First-principles data

When hexagonal CuTi<sub>6</sub>Te<sub>2</sub> (P-62m) is calculated with HSE06, the mean atomic volume is 17.4 Å^3/atom.
When a neutral hafnium self-interstitial (Hf<sub>i</sub>) in trigonal ZrHf<sub>4</sub>S<sub>9</sub>Se (P3m1) (60-atom simulation cell) is calculated with r2SCAN+D3(BJ), the maximum displacement of a host atom from its unrelaxed position is 0.101 Å.
We ran r2SCAN+SOC on monoclinic Sc<sub>3</sub>SiSe<sub>2</sub> (C2/c) and found that its D(E) averaged from about 0.4 eV below to about 0.4 eV above E<sub>F</sub> is 0.333 states/eV per atom.
When substitutional thallium on the indium site (TlIn) (4-fold site) in rhombohedral In<sub>4</sub>SnMgS<sub>8</sub> (R3m) (1-in-8 replacement) is calculated with LDA, the D(E) averaged from about 0.4 eV below to about 0.4 eV above E<sub>F</sub> is 0.175 states/eV per atom.
We ran BEEF-vdW on a (110)-oriented monoclinic Cu<sub>7</sub>Rh<sub>3</sub> surface (C2/m) (slab thickness = 3.5 Å) and found that its D(E) averaged from about 0.2 eV below to about 0.2 eV above E<sub>F</sub> is 1.288 states/eV per atom.
When a (10-10)-oriented hexagonal NiTiSc surface (P-62m) (slab thickness = 3.6 Å) is calculated with PBEsol+SOC, the WF is 2.99 eV.
We ran PBEsol on a (010)-oriented monoclinic YLa<sub>5</sub>Sb<sub>6</sub> surface (C2/m) (slab thickness = 6.8 Å) (remark: doubtful) and found that its D(E) averaged from about 0.2 eV below to about 0.2 eV above E<sub>F</sub> is 0.525 states/eV per atom.
When the (010) surface of FeNi5 (Cmmm) (20.8 Å film) is calculated with PBEsol, the WF is 4.89 eV.
When a (001)-oriented orthorhombic Fe<sub>2</sub>Mn surface (Fmmm) (slab thickness = 11.9 Å) is calculated with PET-OMat-S (machine-learned potential), the surface energy σ is 2.49 J/m2.
When a two-dimensional structure of monoclinic HfSeTe (Cm) (layer count 2) is calculated with HSE06+D3(BJ) (remark: doubtful: this k-mesh is coarse for a metal), the ionization energy is 5.07 eV.
We ran LDA on Al substituting for Si in SiTe (R-3m) (1 in 14) and found that its substitution energy is -0.65 eV.
When monoclinic In<sub>5</sub>Rb<sub>6</sub>GeAs<sub>6</sub> (C2/m) (near configuration) is calculated with SCAN+rVV10 (remark: doubtful: it includes the strain energy of another functional's geometry), the E(pair) − E(isolated defects) is -0.277 eV.